DFT results

ωB97M-V/C-PCM//B3LYP-D4 run on oxidation of the Si-Si bond in the silicon cluster model Si(SiH₃)(OH)₂-SiH₃ by H₂O₂ in aqueous solution, 3 additional explicit water molecules, 1 M etchant, stepwise oxidation (remark: this method missed its lab check) finished: Gibbs free energy barrier at 25 °C (largest rise from the reactants or any preceding minimum) = 88.0 kJ mol⁻¹, log10 of the pseudo-first-order Eyring rate constant per bond in s⁻¹ at 25 °C and 1 mol/L etchant = -2.6
PBE0-D3(BJ)/SMD//B3LYP-D4 run on the aqueous cleavage of the Ge-O bond of GeF3-OSiH3 (a cluster model of SiGe's oxide) by HF, 3 further explicit waters, etchant at 1 mol/L, associative path (remark: this method missed its lab check) finished: Gibbs free energy barrier at 25 °C (largest rise from the reactants or any preceding minimum) = 37.8 kJ mol⁻¹, log10 of the pseudo-first-order Eyring rate constant per bond in s⁻¹ at 25 °C and 1 mol/L etchant = 6.2
r2SCAN-D4/SMD//B3LYP-D4 run on wet-etch step in which HF in water breaks the Si-Ge bond of the SiGe cluster model SiH(GeH₃)(OH)-GeH₃, 3 extra explicit H2O, [etchant] = 1 M, associative pathway (remark: this method missed its lab check; ωB97M-V's barriers for Ge and SiGe are far above those from measured etch rates) finished: Gibbs free energy barrier at 25 °C (largest rise from the reactants or any preceding minimum) = 66.6 kJ mol⁻¹, log10 of the pseudo-first-order Eyring rate constant per bond in s⁻¹ at 25 °C and 1 mol/L etchant = 1.1
ωB97M-V/SMD//B3LYP-D4 run on aqueous cleavage of the Hf-N bond of Hf(NH2)3-NHHf(NH2)3 (a cluster model of a nitrogen-rich nitride of Hf) by F⁻, +3 explicit H₂O, c(etchant) = 1 mol/L, metal first coordinates the entering group, alternative to the most favorable path found (remark: this method missed its lab check; the metal has fewer neighbors than in many solids, so may react far more easily than its film; the metal may hold too few waters; ωB97M-V's barriers on metals are below measured ones; forms with a further bridge, which can be much lower, were left out) finished: Gibbs free energy barrier at 25 °C (largest rise from the reactants or any preceding minimum) = 26.5 kJ mol⁻¹
DLPNO-CCSD(T)/CBS//B3LYP-D4 plus ωB97M-V/SMD solvation run on HF-induced Si–C bond rupture in Si(OH)₂F-CH₂SiH₃ (a molecular model of SiC or SiCO) in aqueous media, 1 M etchant, 3 more waters treated explicitly, associative channel, distinct from the lowest-lying path found (remark: this method missed its lab check) finished: Gibbs free energy barrier at 25 °C (largest rise from the reactants or any preceding minimum) = 163.4 kJ mol⁻¹
DLPNO-CCSD(T)/CBS//B3LYP-D4 plus ωB97M-V/SMD solvation run on wet-etch step in which HF in water breaks the Si-O bond of the SiO₂ cluster model Si(OH)₃-OSiH₃, 2 extra explicit H2O, [etchant] = 1 M, associative pathway (remark: this method missed its lab check) finished: Gibbs free energy barrier at 25 °C (largest rise from the reactants or any preceding minimum) = 72.3 kJ mol⁻¹, log10 of the pseudo-first-order Eyring rate constant per bond in s⁻¹ at 25 °C and 1 mol/L etchant = 0.1
ωB97M-V/SMD//B3LYP-D4 run on aqueous-phase acidic hydrolysis of the silicon–nitrogen bond by H₃O⁺ in silicon nitride modeled as the Si(NH₂)F₂-NH₂ cluster, 1 M etchant, 3 more waters treated explicitly, associative channel, distinct from the lowest-lying path found (remark: this method missed its lab check; rough, as a constrained structure stands in for a saddle; ωB97M-V's Si-N barriers are far below those from measured etch rates) finished: Gibbs free energy barrier at 25 °C (largest rise from the reactants or any preceding minimum) = 70.8 kJ mol⁻¹
LC-ωPBE-D3(BJ)/SMD//B3LYP-D4 run on NH₃-promoted aqueous-phase hydrolysis of the Ge-Si linkage in the Ge(SiH₃)(OH)₂-SiH₃ cluster representing SiGe, 3 extra explicit H2O, [etchant] = 1 M, associative pathway (remark: this method missed its lab check; ωB97M-V's barriers for Ge and SiGe are far above those from measured etch rates) finished: Gibbs free energy barrier at 25 °C (largest rise from the reactants or any preceding minimum) = 117.7 kJ mol⁻¹, log10 of the pseudo-first-order Eyring rate constant per bond in s⁻¹ at 25 °C and 1 mol/L etchant = -7.8
ωB97M-V/SMD//B3LYP-D4 run on breaking of the Si-O bond in a cluster model of SiO₂, Si(OH)F₂-OSiH₃, on reaction with OH⁻ in the aqueous phase, 3 extra explicit H2O, [etchant] = 1 M, associative pathway (remark: this method missed its lab check) finished: Gibbs free energy barrier at 25 °C (largest rise from the reactants or any preceding minimum) = 62.2 kJ mol⁻¹, log10 of the pseudo-first-order Eyring rate constant per bond in s⁻¹ at 25 °C and 1 mol/L etchant = 1.9
LC-ωPBE-D3(BJ)/SMD//B3LYP-D4 run on aqueous-phase acidic hydrolysis of the silicon–nitrogen bond by H₃O⁺ in silicon nitride modeled as the Si(NHSiH₃)(NH₂)₂-NHSiH₃ cluster, 3 extra explicit H2O, [etchant] = 1 M, associative pathway (remark: this method missed its lab check; probably overstates the barrier, as another protonated group would leave first; ωB97M-V's Si-N barriers are far below those from measured etch rates) finished: Gibbs free energy barrier at 25 °C (largest rise from the reactants or any preceding minimum) = 67.3 kJ mol⁻¹, log10 of the pseudo-first-order Eyring rate constant per bond in s⁻¹ at 25 °C and 1 mol/L etchant = 1.0
PBE0-D3(BJ)/SMD//B3LYP-D4 run on the aqueous cleavage of the Si-Ge bond of SiH(GeH3)2-GeH3 (a cluster model of SiGe) by water, 3 further explicit waters, in pure water, associative path (remark: this method missed its lab check; ωB97M-V's barriers for Ge and SiGe are far above those from measured etch rates) finished: Gibbs free energy barrier at 25 °C (largest rise from the reactants or any preceding minimum) = 120.0 kJ mol⁻¹, log10 of the Eyring rate constant per bond (s⁻¹) in pure water at 25 °C = -8.2
DLPNO-CCSD(T)/CBS//B3LYP-D4 plus ωB97M-V/SMD solvation run on the aqueous cleavage of the Si-Si bond of SiH2(SiH3)-SiH3 (a cluster model of silicon) by acid hydrolysis with H3O⁺, 3 further explicit waters, etchant at 1 mol/L, direct path with no adduct (remark: this method missed its lab check; probably too high, as the hydronium must stay beside the bond) finished: Gibbs free energy barrier at 25 °C (largest rise from the reactants or any preceding minimum) = 193.4 kJ mol⁻¹, log10 of the pseudo-first-order Eyring rate constant per bond in s⁻¹ at 25 °C and 1 mol/L etchant = -21.1
PBE0-D3(BJ)/SMD//B3LYP-D4 run on the aqueous cleavage of the Si-O bond of Si(CH3)(OH)2-OSiH3 (a cluster model of a low-k organosilicate) by H3PO4 with H3O⁺, 3 further explicit waters, etchant at 1 mol/L, its parts already together, an alternative to the lowest path found, direct path with no adduct (remark: this method missed its lab check) finished: Gibbs free energy barrier at 25 °C (largest rise from the reactants or any preceding minimum) = 69.0 kJ mol⁻¹
ωB97M-V/C-PCM//B3LYP-D4 run on Sc–O bond cleavage in Sc(OH)F(H₂O)-OSc(OH)₂(H₂O) (a cluster model of Sc₂O₃) by F⁻ in aqueous solution, 3 additional explicit H₂O, etchant at 1 mol L⁻¹, path starting with binding of the new group at the metal center (remark: this method missed its lab check; the metal has fewer neighbors than in many solids, so may react far more easily than its film; the metal may hold too few waters; ωB97M-V's barriers on metals are below measured ones; forms with a further bridge, which can be much lower, were left out) finished: Gibbs free energy barrier at 25 °C (largest rise from the reactants or any preceding minimum) = 64.1 kJ mol⁻¹, log10 of the pseudo-first-order Eyring rate constant per bond in s⁻¹ at 25 °C and 1 mol/L etchant = 1.6
r2SCAN-D4/SMD//B3LYP-D4 run on the aqueous cleavage of the B-O bond of B(OH)2-OSi(OH)3 (a cluster model of borosilicate glass) by water (helped by acetic acid), 3 further explicit waters, etchant at 1 mol/L, associative path (remark: this method missed its lab check) finished: Gibbs free energy barrier at 25 °C (largest rise from the reactants or any preceding minimum) = 39.5 kJ mol⁻¹, log10 of the pseudo-first-order Eyring rate constant per bond in s⁻¹ at 25 °C and 1 mol/L etchant = 5.9
PBE0-D3(BJ)/SMD//B3LYP-D4 run on Si-H cleavage reaction between the HF₂⁻ anion and SiGe in aqueous media (cluster model: Si(GeH₃)₂F-H), 1 M etchant, 3 more waters treated explicitly, associative channel, distinct from the lowest-lying path found (remark: this method missed its lab check; rough, as a constrained structure stands in for a saddle) finished: Gibbs free energy barrier at 25 °C (largest rise from the reactants or any preceding minimum) = 62.5 kJ mol⁻¹
ωB97M-V/C-PCM//B3LYP-D4 run on aqueous oxidation of the Ge-Ge bond of GeH(SiH3)2-GeH3 (a cluster model of SiGe) by HO2⁻, 3 additional explicit water molecules, 1 M etchant, stepwise oxidation (remark: this method missed its lab check; ωB97M-V's barriers for Ge and SiGe are far above those from measured etch rates) finished: Gibbs free energy barrier at 25 °C (largest rise from the reactants or any preceding minimum) = 115.7 kJ mol⁻¹, log10 of the pseudo-first-order Eyring rate constant per bond in s⁻¹ at 25 °C and 1 mol/L etchant = -7.5
ωB97M-V/C-PCM//B3LYP-D4 run on the aqueous cleavage of the B-F bond of [BF3-F]⁻ by OH⁻, 3 further explicit waters, etchant at 1 mol/L, direct path with no adduct (remark: this method missed its lab check; continuum solvation is poor at so high a charge) finished: Gibbs free energy barrier at 25 °C (largest rise from the reactants or any preceding minimum) = 198.0 kJ mol⁻¹, log10 of the pseudo-first-order Eyring rate constant per bond in s⁻¹ at 25 °C and 1 mol/L etchant = -21.9
ωB97M-V/SMD//B3LYP-D4 run on Si-Si bond oxidation by peracetic acid in water (Si cluster model SiH₂(OH)-SiH₂F), 3 addl. explicit H2O, 1 M etchant, alt. path (not lowest found), stepwise oxidation (remark: this method missed its lab check) finished: Gibbs free energy barrier at 25 °C (largest rise from the reactants or any preceding minimum) = 72.6 kJ mol⁻¹
r2SCAN-D4/SMD//B3LYP-D4 run on cleavage of the Si–N bond of the silicon nitride cluster model Si(NH₂)(OH)₂-N(SiH₃)₂ by HF in aqueous solution, 1 M etchant, 3 more waters treated explicitly, associative channel, distinct from the lowest-lying path found (remark: this method missed its lab check; ωB97M-V's Si-N barriers are far below those from measured etch rates) finished: Gibbs free energy barrier at 25 °C (largest rise from the reactants or any preceding minimum) = 65.2 kJ mol⁻¹
PBE0-D3(BJ)/SMD//B3LYP-D4 run on aqueous cleavage of the Ge-O bond of GeF3-OSiH3 (a cluster model of SiGe's oxide) by H2O2 (keeping its O-O bond), 3 extra explicit H2O, [etchant] = 1 M, associative pathway (remark: this method missed its lab check) finished: Gibbs energy of activation at 25 °C taken as the largest increase from the reactants or any preceding minimum on or off the reaction path = 43.4 kJ mol⁻¹, log10 of the pseudo-first-order Eyring rate constant per bond in s⁻¹ at 25 °C and 1 mol/L etchant = 5.2
PBE0-D3(BJ)/SMD//B3LYP-D4 run on the aqueous cleavage of the Si-N bond of Si(NH2)F2-NHSiH3 (a cluster model of silicon nitride) by water (helped by H3PO4), 3 further explicit waters, etchant at 1 mol/L, an alternative to the lowest path found, associative path (remark: this method missed its lab check; ωB97M-V's Si-N barriers are far below those from measured etch rates) finished: Gibbs free energy barrier at 25 °C (largest rise from the reactants or any preceding minimum) = 46.7 kJ mol⁻¹
ωB97M-V/SMD//B3LYP-D4 run on aqueous Zr-O scission with the HF/H₃O⁺ pair as the etchant (Zr(OH)₃-OZr(OH)₃ cluster for ZrO₂), 3 additional explicit water molecules, 1 M preassociated etchant, incoming ligand binds to the metal first (remark: this method missed its lab check; the metal has fewer neighbors than in many solids, so may react far more easily than its film; the metal may hold too few waters; ωB97M-V's barriers on metals are below measured ones; forms with a further bridge, which can be much lower, were left out) finished: Gibbs free energy barrier at 25 °C (largest rise from the reactants or any preceding minimum) = 50.0 kJ mol⁻¹, log10 of the pseudo-first-order Eyring rate constant per bond in s⁻¹ at 25 °C and 1 mol/L preassociated etchant = 4.0
PBE0-D3(BJ)/SMD//B3LYP-D4 run on HF₂⁻-induced splitting of the Si–N bond of the water-solvated silicon nitride cluster Si(NH₂)₂F-NH₂, 1 M etchant, 3 more waters treated explicitly, associative channel, distinct from the lowest-lying path found (remark: this method missed its lab check; ωB97M-V's Si-N barriers are far below those from measured etch rates) finished: Gibbs free energy barrier at 25 °C (largest rise from the reactants or any preceding minimum) = 43.1 kJ mol⁻¹